First-principles data

Compound	Symmetry	Case	Theory	Remark	Result
CuInMg2S4	#121	(100)-oriented surface, 5.6 Å slab	HSEsol	-	calculated lowest direct bandgap 2.391 eV
CaPtSi	Pnma	(010) surface, 6.5 Å film	DFT (PBEsol)	-	surface energy σ 1.17 J/m2
PdPt5	#123	(110)-oriented surface, 3.9 Å slab	GAM	doubtful: it includes the strain energy of another functional's geometry	surface energy σ 1.59 J/m2
HfS3SnTe	#8	neutral antisite S on the Te sublattice (next to 3 Hf), 24-atom host supercell	HLE17	-	average DOS within approximately ±0.4 eV of the Fermi level 0.070 states/eV per atom
BCaRu2Zn2	#123	neutral Ru vacancy defect, 24-atom host supercell	r2SCAN+SOC	-	average DOS within approximately ±0.4 eV of the Fermi level 0.574 states/eV per atom
KNaRbSb	#164	As substitutional on Sb, sublattice concentration 1/8	DFT (PBEsol)	-	calculated width of the largest electronic gap close to E_F 0.347 eV; calculated energy of the lowest unoccupied state relative to the highest occupied state 0.347 eV
GdPPt	#187	(11-20)-oriented surface, 10.3 Å slab	hybrid DFT (HSE06)	-	net magnetic moment μ 2.37 μ_B/atom
CdHg4S2Se3	#119	-	Stillinger-Weber (force field)	-	V/N 26.8 Å³/atom
HgIrLa2Rh2	#12	-	optB88-vdW	doubtful: it includes the strain energy of another functional's geometry	heat of formation -0.69 eV atom⁻¹
Hg2Se2Te3Zn3	#160	(11-20)-oriented surface, 4.3 Å slab	HISS	-	EA 3.37 eV
Ga2MgPtSr	#44	(100)-oriented surface, 4.4 Å slab	hybrid DFT (HSE06)	-	work function 2.79 eV
CaOSZn	#186	(11-20)-oriented surface, 9.3 Å slab	HSEsol	-	EA 2.02 eV